We ran HSE on Pt_Ga in monoclinic IGZO in P2/m, no. 10 (Ga and Zn ordered in rows, charge +2, spin 1/2, about C1 symmetry, nucleus: O with 1 Pt at 1.85 Å and 2 Zn at 2.10 to 2.13 Å, 1.85 Å from the atom with the most spin) and found that its p-orbital spin population in the atom's PAW sphere is 0.155 electrons.

When cleavage along the (111) plane of cubic niobium monocarbide in Fm-3m, no. 225 (cleaved along a stepped path, lateral cell parameters 6.34 Å, 6.34 Å and 60°) is calculated with r²SCAN (remark: not checked against measurements), the relaxed cleavage energy (sum over both faces, most stable structure found in r2SCAN) is 5.98 J/m2.

We ran HSE06 on r²SCAN+rVV10 geometries on NaTaO3 perovskite ((001) epilayer, biaxial strain +3%, SG Cc) (remark: not checked against measurements) and found that its calculated energy gap is 4.23 eV.

We ran B3LYP-D4/C-PCM with no outer waters on [Ge(OH)4] (solvent: water) (singlet tetrahedral complex) and found that its bond length R(Ge–OH) is 1.774 Å.

We ran r²SCAN + one-dimensional multiphonon theory with HSE06 coupling on Co_i in monoclinic hafnia in P2_1/c, no. 14 (spin magnetic moments of 1 and 0 μB in charge states -2 and -3, respectively) (remark: one charge is never the lowest (negative U); may be a broken-symmetry spin state; other routes probably dominate; such values missed their lab check badly, and real capture can be far faster) and found that its σn (direct multiphonon, 300 K, q = -2) is 1.5e-21 cm².

When the reaction O-AlEt2* + H2O → O-AlEt(OH)* + C2H6 (co-reactant's ligand exchange; following O-H* + AlEt3 → O-AlEt2* + C2H6; the grafted Al is bonded to one O and one OH of the surface) on hydroxyl-terminated α-Al2O3(0001), 15.3 bridging OH per nm² (1.37 nm² simulation cell) is calculated with transition-state theory on r²SCAN+rVV10 (remark: this method missed its lab check on barriers), the log₁₀ of the first-order rate constant for reaction from the adsorbed state, in s⁻¹, at 300 °C is 7.5 and the log₁₀ of the first-order rate constant for reaction from the adsorbed state, in s⁻¹, at 400 °C is 8.2.

We ran ωB97M-V//ωB97X-D3(BJ) on the gas-phase dissociation TeH(NHMe)⁻ (in loosely held pieces) → Te(NHMe)⁻ + H (remark: not checked against measurements) and found that its E_diss at 0 K is 1.51 eV.

We ran LAK + Boltzmann transport with a constant relaxation time on La5Ni2Al3 in Cmcm (r2SCAN structure, axes b < c < a) (remark: the same calculation in r2SCAN missed its lab check on Hall coefficients for a constant mean free path; the mean Hall coefficient's sign depends on the scattering that is assumed) and found that its initial slope dρ_H/dB of the ordinary Hall resistivity for B ∥ a at 295 K (negative if electron-like) is 1.88 ×10⁻¹⁰ m³/C, its low-field ordinary Hall constant at 295 K for a field applied along the b direction (positive if hole-like) is -4.47 ×10⁻¹⁰ m³/C, its normal Hall coefficient at 295 K in a weak magnetic field parallel to c (negative for n-type conduction) is 0.871 ×10⁻¹⁰ m³/C and its ordinary Hall effect (OHE) coefficient averaged over orientations at 295 K (weak field, negative for electrons) is -0.573 ×10⁻¹⁰ m³/C.

When HCOOH adsorbed on Ru(0001) already carrying 11.8 O adatoms per square nanometre (periodic surface cell of 1.02 square nanometres) is calculated with rev-vdW-DF2, the closest O(ads)–Ru(surf) contact is 2.15 Å, the longest oxygen-carbon bond length in the adsorbate is 1.31 Å, the C–H bond distance in the adsorbate is 1.10 Å and the O–H bond distance in the adsorbate is 0.99 Å.

When oxygen-vacancy–fluorine complex near the interface of an amorphous Al2O3 film on amorphous InGaZnO4 (distance from interface 1 into the amorphous Al2O3: 2.0 Å) is calculated with r²SCAN (remark: one site in one model; a lower structure may be missing; not checked against measurements), the F binding energy with EF at the valence band edge of a-InGaZnO4 (free-atom reference, positive = bound) is 4.59 eV, the energy required to remove the F atom to a free atom, with the Fermi level at midgap of amorphous InGaZnO4 is 5.34 eV and the energy released on binding a free F atom, with the Fermi level at the conduction-band minimum of amorphous InGaZnO4 is 6.10 eV.

We ran r²SCAN on HSE06 geometries on the Si_N–V_N pair in β-silicon nitride in P6_3/m, no. 176 (charge +1, spin 1/2, on the N site with 3 Si at a mean 1.73 Å and the N site with 3 Si at a mean 1.74 Å, about C1 symmetry, nucleus: Si with 4 N at 1.72 to 1.74 Å, 5.93 Å from the atom with the most spin) (remark: the isotropic part lacks core polarization) and found that its ²⁹Si Fermi contact term is -24.1 MHz and its anisotropic HF interaction constant b for ²⁹Si (defined by A∥ = a + 2b) is -2.01 MHz.

When the reaction SiMe2Cl2 → SiC2H6* + Cl* + Cl* (SiMe2Cl2 = dichlorodimethylsilane) on bare W(110) surface (A = 1.13 nm², P = 10 Pa) is calculated with transition-state theory on rev-vdW-DF2//r²SCAN+rVV10 (remark: this method missed its lab check on sticking probabilities; with estimated vibrations), the log10 of the first-order rate constant for reaction of the adsorbed species, in s⁻¹, at 250 °C is 8.5.